| compound | symmetry | method | mean distance between the arsenic site and the 4 closest atoms [Å] |
|---|---|---|---|
| Pb3As2O8 | No. 12 | r2SCAN+rVV10 | 1.703 |